{"formula": "Ba2CuO3", "sg": "C2/m, #12", "xc": "r2SCAN+U with independent particles and r2SCAN+U's gap, where absorption reaches 1 per μm", "remark": "by direct transitions alone, 0.07 eV above the indirect gap", "threshold energy hν for an absorption coefficient of 1 per micron [eV]": 0.76}
{"formula": "K4Pr2Se3S4", "sg": "P2, #3", "xc": "r2SCAN+rVV10 with independent particles and HSE06's gap, where absorption reaches 1 per μm", "remark": "by direct transitions alone, 0.28 eV above the indirect gap", "threshold energy hν for an absorption coefficient of 1 per micron [eV]": 1.93}